Calculated properties

Q: What does PBEsol give for Cu2In in Cmcm ((001)-plane biaxial strain: +1.5%)?
A: The N(E) within ~0.2 eV of EF is 0.280 states/eV per atom, the ΔE vs. the undeformed cell is 1.932 meV/atom and the avg. in-plane stress (+ = tension) is 1.564 GPa.

Q: What does vdW-DF3-opt1 give for Cd3ZnO4 in P-43m?
A: The average volume per atom is 15 Å3/atom.

Task: estimate the BEEF-vdW result for Mg2Pt6B in Fm-3m.
Answer: lowest zone-center optical phonon frequency (negative if imaginary) 46.87 cm^-1

Task: estimate the r2SCAN result for KLu2TaO6 in C2/m (remark: doubtful).
Answer: directional harmonic mean hole mass ⟨1/mh*⟩⁻¹ 2.032 m_e

Q: What does r2SCAN give for PbGe2Si5 in I-42m?
A: The average volume per atom is 23 Å3/atom.

Task: estimate the EAM (force field) result for Zr2TiAg in P42/mmc.
Answer: lowest zone-center optical phonon frequency (negative if imaginary) 37.96 cm^-1

Task: estimate the HSE03+SOC result for Hf3TiN4 in Pmm2.
Answer: N(E) within ~0.2 eV of EF 0.218 states/eV per atom

Q: What does HSEsol give for InGaBP3 in Imm2 (lattice fixed to that of InGaBAs3)?
A: The theoretical minimum direct band gap is 1.091 eV.